Calculated properties

* Mg2Ir5BeB2 [P4/mbm]: r2SCAN net magnetic moment μ 0.0 μB/atom
* tetragonal Sr$_{3}$Ti$_{2}$O$_{7}$(001) on top of hexagonal MoS$_{2}$(0001): r2SCAN+rVV10 ideal work of separation (W$_{sep}$) 0.452 J/m^2, minimum distance across the interface d$_{min}$ 3.19 Å, potential step due to the interface dipole -0.767 eV
* Al$_{x}$Ga$_{1-x}$Sb (x = 0.0625)/In$_{x}$Al$_{1-x}$Sb (x = 0.5) heterojunction (substrate: In$_{0.375}$Al$_{0.625}$Sb(001)): HSE06 + SOC conduction band discontinuity ΔE$_{c}$ (positive if higher in In$_{0.5}$Al$_{0.5}$Sb) 0.502 eV, valence band discontinuity ΔE$_{v}$ (positive if higher in Al$_{0.0625}$Ga$_{0.9375}$Sb) 0.311 eV, computed bandgap of Al$_{0.0625}$Ga$_{0.9375}$Sb 0.216 eV, computed bandgap of In$_{0.5}$Al$_{0.5}$Sb 1.03 eV
* SiC(110) (F$\bar{4}$3m) on top of fluorite CaF$_{2}$(110): r2SCAN+rVV10 with HSE06 band edges valence band discontinuity ΔE$_{v}$ (positive if higher in SiC) 5.16 eV, conduction band discontinuity ΔE$_{c}$ (positive if higher in SiC) -2.11 eV
* AuZnAl [F$\bar{4}$3m]: r2SCAN bulk modulus B$_{0}$ 106 GPa
* Ba$_{0.5}$Pb$_{0.5}$Zr$_{0.5}$Hf$_{0.5}$O$_{3}$/SrHfO$_{3}$ heterojunction (substrate: PbHfO$_{3}$(001)): a dielectric-dependent hybrid + SOC valence band discontinuity ΔE$_{v}$ (positive if higher in Ba$_{0.5}$Pb$_{0.5}$Zr$_{0.5}$Hf$_{0.5}$O$_{3}$) 0.862 eV, computed bandgap of Ba$_{0.5}$Pb$_{0.5}$Zr$_{0.5}$Hf$_{0.5}$O$_{3}$ 4.32 eV, computed bandgap of SrHfO$_{3}$ 6.43 eV
* cubic CaO(100) on top of cubic Rb$_{2}$Se(110), lattice match 2: r2SCAN+rVV10 ideal work of separation (W$_{sep}$) 0.320 J/m^2, minimum distance across the interface d$_{min}$ 2.99 Å, potential step due to the interface dipole 0.293 eV
* cubic YZn(110) on top of fcc Cu(110), lattice match 2: r2SCAN+rVV10 ideal work of separation (W$_{sep}$) 3.19 J/m^2, minimum distance across the interface d$_{min}$ 2.49 Å, work function difference (YZn minus Cu) -0.784 eV
* P-AuBr(001) on top of hexagonal SrIn$_{2}$P$_{2}$(0001): r2SCAN+rVV10 with HSE06 band edges valence band discontinuity ΔE$_{v}$ (positive if higher in AuBr) -1.17 eV, conduction band discontinuity ΔE$_{c}$ (positive if higher in AuBr) 0.336 eV
* tetragonal YSi$_{2}$(103) on top of hexagonal MnTe(10$\bar{1}$2): r2SCAN+rVV10 (remark: this method failed a lab check: work of separation) ideal work of separation (W$_{sep}$) 1.16 J/m^2
* monolayer HfSSe stacked on monolayer HfS$_{3}$: r2SCAN+rVV10 with HSE06 band edges (remark: this method failed a lab check: barrier for holes) valence band discontinuity ΔE$_{v}$ (positive if higher in HfS$_{3}$) -0.378 eV
* bcc V(110) on top of pyrochlore Ca$_{2}$Nb$_{2}$O$_{7}$(110): r2SCAN+rVV10 minimum distance across the interface d$_{min}$ 1.75 Å, potential step due to the interface dipole 1.57 eV
* bcc Li(100) on top of AlB2-type YbSi$_{2}$(11$\bar{2}$0), lattice match 3: r2SCAN+rVV10 ideal work of separation (W$_{sep}$) 1.46 J/m^2, minimum distance across the interface d$_{min}$ 2.48 Å
* Pm-3m TmIn3(110) on I-42d CuInTe2(110): r2SCAN+rVV10 with HSE06 band edges (remark: this method failed a lab check: a barrier's change between two metals on one substrate; 4f levels left out) Schottky barrier height for electrons 0.253 eV, Schottky barrier height for holes 0.578 eV
* Pnnm FeP2(010) on F-43m BeTe(110), fit 2: r2SCAN+rVV10 ideal work of separation (W$_{sep}$) 0.671 J/m^2, minimum distance across the interface d$_{min}$ 2.10 Å, potential step due to the interface dipole 0.762 eV
* HfRh on amorphous Al2O3: r2SCAN (remark: a learned potential made the glass; this method failed a lab check: effective work function on HfO₂) eWF 3.95 eV
* cubic RuAl(110) on top of antifluorite K$_{2}$S(111), lattice match 3: r2SCAN+rVV10 minimum distance across the interface d$_{min}$ 2.30 Å, potential step due to the interface dipole 2.48 eV
* HfSSe on HfNBr: HSE06 with r2SCAN's spin-orbit shift computed bandgap of HfNBr 2.97 eV, computed bandgap of HfSSe 1.41 eV
* P21/m ZrSe3(001) on I41/a BaAu2O4(112): r2SCAN+rVV10 with HSE06 band edges valence band discontinuity ΔE$_{v}$ (positive if higher in ZrSe$_{3}$) 0.371 eV, conduction band discontinuity ΔE$_{c}$ (positive if higher in ZrSe$_{3}$) -1.69 eV
* orthorhombic InPO$_{4}$(011) on top of monoclinic Y$_{2}$MoO$_{6}$(100): r2SCAN+rVV10 ideal work of separation (W$_{sep}$) 1.21 J/m^2, minimum distance across the interface d$_{min}$ 1.96 Å, potential step due to the interface dipole 1.40 eV
* trigonal La$_{2}$O$_{3}$(01$\bar{1}$1) on top of orthorhombic MgSiN$_{2}$(010): r2SCAN+rVV10 ideal work of separation (W$_{sep}$) 1.90 J/m^2, minimum distance across the interface d$_{min}$ 1.68 Å, potential step due to the interface dipole -1.03 eV
* NaPd4Zn8 [I4/mmm]: r2SCAN first-step magnesium uptake by weight of starting material 12.2 %
* Mo$_{2}$N(001)/Tl(0001) interface: r2SCAN+rVV10 separation work 1.68 J/m^2, work of adhesion (limited to the metal's work of cohesion) 0.938 J/m^2, θ$_{c}$ 0 deg, interface spacing 2.44 Å
* orthorhombic FeP$_{2}$(001) on top of SiO$_{2}$(101) (P4$_{1}$2$_{1}$2), lattice match 3: r2SCAN+rVV10 with HSE06 band edges valence band discontinuity ΔE$_{v}$ (positive if higher in FeP$_{2}$) 3.13 eV, conduction band discontinuity ΔE$_{c}$ (positive if higher in FeP$_{2}$) -2.81 eV
* monolayer SiH stacked on monolayer In2Se3-tet: r2SCAN+rVV10 E$_{bind}$ 7.98 meV Å⁻², interlayer separation 2.78 Å, interface dipole barrier 0.0134 eV
* Pm-3m ScPt(110) on P-3m1 Sm2O2S(0001), fit 2: r2SCAN+rVV10 minimum distance across the interface d$_{min}$ 2.03 Å, potential step due to the interface dipole 0.921 eV
* tetragonal HgCdTe$_{2}$(001) [zincblende (100)] on top of tetragonal Ba$_{2}$ZnN$_{2}$(101), lattice match 2: r2SCAN+rVV10 with HSE06 band edges valence band discontinuity ΔE$_{v}$ (positive if higher in HgCdTe$_{2}$) 0.250 eV, conduction band discontinuity ΔE$_{c}$ (positive if higher in HgCdTe$_{2}$) -0.501 eV
* RuAl(110)–arsenene monolayer interface: r2SCAN+rVV10 (remark: the sheet didn't stay whole) rigid work of separation 2.05 J/m^2, interface distance d 2.36 Å, contact work function 4.84 eV, vacuum level shift on adding the 2D layer -0.272 eV
* a-Al$_{2}$O$_{3}$ with a Ba$_{3}$Hf metal gate: r2SCAN with HSE06 band edges (remark: a learned potential made the glass; doubtful) Schottky barrier height for holes 5.08 eV
* tetragonal PtS(101) on top of cubic CsPbF$_{3}$(100): r2SCAN+rVV10 ideal work of separation (W$_{sep}$) 0.632 J/m^2, minimum distance across the interface d$_{min}$ 2.13 Å, potential step due to the interface dipole 2.06 eV
* F-43m BP(110) on Fd-3m Si(110), fit 2: r2SCAN+rVV10 with HSE06 band edges valence band discontinuity ΔE$_{v}$ (positive if higher in BP) -0.586 eV, conduction band discontinuity ΔE$_{c}$ (positive if higher in BP) 0.249 eV
* bcc Ta(110) contact to cubic InAs(110): r2SCAN+rVV10 with HSE06 band edges (remark: this method failed a lab check: a barrier's change between two metals on one substrate) Schottky barrier height for electrons -0.314 eV, Schottky barrier height for holes 0.605 eV